DFT results

a-InGaZnO (In:Ga:Zn = 2:1:3) with one O atom replaced by N, on the O site with neighbors In (2.05 Å), Zn (2.16 Å), In (2.28 Å) and In (2.29 Å) in the pristine host by DD-PBE0 (remark: a learned potential made the glass; not checked against measurements, and a related check on crystals missed; one site in one model) -> reaction energy ΔE for V_O (charge 0) + ½N₂ → filled site (charge -1) with EF at the conduction band minimum (negative if favourable) 0.80 eV, reaction energy ΔE for V_O (charge +2) + ½N₂ → filled site (charge -1) with EF at the conduction band minimum (negative if favourable) 0.79 eV
the gas-phase reaction Ta(CH3O)5 → Ta(CH3O)4 + CH3O by a collision-limit estimate on CCSD(T)//PBE0-D3(BJ) with Lindemann falloff (remark: not checked against measurements) -> lg(k_upper / s⁻¹) at 300 °C, 100 Pa of N₂ -20.5